Simulation summary

[PBEsol] Zr3Pt2LiZn3 intermetallic in #189: lowest optical phonon at the zone centre (negative if imaginary) = 100.8 cm⁻¹
[PET-OMAD-S (machine-learned potential)] Hg4LaCd intermetallic in #123, at the lattice parameters of Mg4LaCd: lowest optical phonon at the zone centre (negative if imaginary) = 30.63 cm⁻¹